{"formula": "monoclinic Ag4Au5Pd", "sg": "No. 10", "xc": "optB88-vdW", "density of states within about 0.2 eV of the Fermi level [states/eV per atom]": 0.297}